DFT results

GGA-PBEsol predicts that Zn2AlIn3O8 in R-3m, rhombohedral has a shear modulus (Hill average) of 67.91 GPa, a Young's modulus (Hill average) of 178.0 GPa, a highest zone-centre vibration of the computed cell of 613.3 cm⁻¹, an energy of mixing from ZnAl2O4 and ZnIn2O4 in the Fd-3m structure of 48.59 meV/atom, a Poisson's ratio (Hill average) of 0.310 and a longitudinal speed of sound in a polycrystal of 6.269 km/s.
PET-OMAD-S+D3(BJ) (machine-learned potential) gives Sc5AgS8 in F-43m a shear modulus (Hill average) of 14.95 GPa, a Young's modulus (Hill average) of 42.16 GPa, an elastic constant C11 of 88.87 GPa, an elastic constant C12 of 73.26 GPa, an elastic constant C44 of 23.05 GPa and a Poisson's ratio (Hill average) of 0.410.
PET-OMAD-S (machine-learned potential) gives ScTiRh in P-62m a shear modulus (Hill average) of 29.51 GPa, a Young's modulus (Hill average) of 81.76 GPa, an elastic constant C11 of 158.2 GPa, an elastic constant C12 of 117.9 GPa, an elastic constant C13 of 91.00 GPa and an elastic constant C33 of 157.2 GPa.
MACE-MPA-0+D3(BJ) (machine-learned potential) predicts that InGa5Bi6 in P3m1, trigonal has a shear modulus (Hill average) of 15.78 GPa, a Young's modulus (Hill average) of 42.79 GPa, an elastic constant C11 of 75.62 GPa, an elastic constant C12 of 38.43 GPa, an elastic constant C13 of 34.48 GPa and an elastic constant C33 of 79.15 GPa.
GGA-PBEsol predicts that ordered Cs0.4Na0.6H in C2/m, monoclinic has a shear modulus (Hill average) of 10.02 GPa, a Young's modulus (Hill average) of 24.84 GPa, a Poisson's ratio (Hill average) of 0.239, a longitudinal speed of sound in a polycrystal of 3.211 km/s and a transverse speed of sound in a polycrystal of 1.879 km/s.
PET-OMAD-S (machine-learned potential) gives CsGeSbBr6 in P312, trigonal a shear modulus (Hill average) of 4.38 GPa, a Young's modulus (Hill average) of 11.76 GPa, an elastic constant C11 of 20.41 GPa, an elastic constant C12 of 11.11 GPa, an elastic constant C13 of 8.64 GPa and an elastic constant C33 of 16.34 GPa.
PET-OMAD-S (machine-learned potential) predicts that Ca2SiAl in Cmcm, orthorhombic has a shear modulus (Hill average) of 30.81 GPa, a Young's modulus (Hill average) of 76.26 GPa, a Poisson's ratio (Hill average) of 0.237, a longitudinal speed of sound in a polycrystal of 6.018 km/s, a transverse speed of sound in a polycrystal of 3.531 km/s and an elastic Debye temperature of 411.5 K.
PET-OMAD-S (machine-learned potential) gives MgCd2S3 in I-4m2, tetragonal a shear modulus (Hill average) of 16.86 GPa, a Young's modulus (Hill average) of 46.15 GPa, an elastic constant C11 of 87.08 GPa, an elastic constant C12 of 37.39 GPa, an elastic constant C13 of 51.92 GPa and an elastic constant C33 of 69.38 GPa.
PET-OMAD-S (machine-learned potential) gives CrWN2 in Pmm2, orthorhombic a shear modulus (Hill average) of 124.3 GPa, a Young's modulus (Hill average) of 332.4 GPa, a Poisson's ratio (Hill average) of 0.338, a longitudinal speed of sound in a polycrystal of 6.469 km/s, a transverse speed of sound in a polycrystal of 3.204 km/s and an elastic Debye temperature of 513.8 K.
SevenNet-0 (machine-learned potential) gives LaCoIrGe2 in I-4m2 a shear modulus (Hill average) of 29.09 GPa, a Young's modulus (Hill average) of 80.27 GPa, an elastic constant C11 of 158.5 GPa, an elastic constant C12 of 85.51 GPa, an elastic constant C13 of 93.71 GPa and an elastic constant C33 of 137.6 GPa.
PET-OMAD-S (machine-learned potential) gives PdCuAl2 in P4/mmm, tetragonal a shear modulus (Hill average) of 38.29 GPa, a Young's modulus (Hill average) of 105.0 GPa, an elastic constant C11 of 217.2 GPa, an elastic constant C12 of 64.03 GPa, an elastic constant C13 of 130.5 GPa and an elastic constant C33 of 142.7 GPa.
PET-MAD-S 1.6 (machine-learned potential) gives MgZrZnSn in Pmmm a shear modulus (Hill average) of 43.85 GPa, a Young's modulus (Hill average) of 110.7 GPa, a Poisson's ratio (Hill average) of 0.262, a longitudinal speed of sound in a polycrystal of 4.645 km/s, a transverse speed of sound in a polycrystal of 2.637 km/s and an elastic Debye temperature of 323.1 K.